Calculated properties

Calculations on interstitial F in Mo [Im-3m] (in the lowest form on its migration path) with RPBE (remark: the same calculation in PBEsol missed its lab check) yield a P_min, lowest principal value of the elastic dipole tensor Pij (P > 0 for expansion) of 19.5 eV, a P2, elastic dipole tensor eigenvalue with P1 ≤ P2 ≤ P3 (positive for expansion) of 19.5 eV and a highest principal component of the elastic dipole tensor, P_max (positive for expansion of the host) of 20.4 eV. With HSE06, we obtain for N replacing Si (N_Si) in zinc-blende SiGe [F4̄3m] (ordered alloy, lowest-energy configuration for each charge state) (remark: the same atoms are lower as another defect; not checked against measurements) a lowest principal value of the elastic dipole tensor for q = -1, EF = E_VBM (positive = expansive) of -16.1 eV, a median eigenvalue of Pij for q = -1 and EF = Ev (positive = lattice expansion) of -16.1 eV and a largest principal elastic dipole component, q = -1, Fermi level referenced to and set at the VBM (positive sign for lattice dilation) of 3.7 eV.